First-principles data

Calculations on a film of La4O4Se3(100) on cubic germanium telluride (100) with r2SCAN+rVV10 with HSE06 band edges yield a valence offset (film less substrate) of -1.80 eV and a conduction offset (film less substrate) of 0.15 eV. Calculations on Cmcm FeAl6(111) on Aea2 Si2CN4(100) with r2SCAN+rVV10 yield a shortest distance across of 1.83 Å and an interface dipole of -0.50 eV. With r2SCAN+rVV10, we obtain for a titanium aluminum carbide 312 (0001)/Hf5Ge3(0001) stack a work of separation of 3.80 J/m², a shortest distance across of 2.67 Å and a contact potential of 0.65 eV. With r2SCAN with HSE06 band edges, we obtain for TiB on AlAs(001) (remark: this method failed its lab check) an electron barrier of 0.70 eV and a hole barrier of 1.29 eV.